Simulation summary

Compound, System, Theory, Remark, (0/-1) charge transition level above the VBM of 4H-SiC [eV], Thermodynamic charge-transition level ε(0/-1) below the conduction-band minimum of 4H-SiC [eV], (0/-1) charge transition level above the a-SiO2 VBM [eV], CTL (0/-1) depth below the a-SiO2 CBM [eV]
C at an interstitial site near the interface between (1-100)-oriented 4H-SiC and its SiO2 overlayer, "1.0 Å into the amorphous SiO2 from interface 2, bonded to 1 C + 1 O at charge +2, bonded to 1 C + 1 O + 1 Si at charge -2", hybrid DFT (HSE06), one site in one model; one charge is only metastable; includes a wider rearrangement of the stack; the defect moves or rebonds away from this site; not converged with the cell's size; this method missed its lab check, 3.97, -0.83, 6.44, 1.03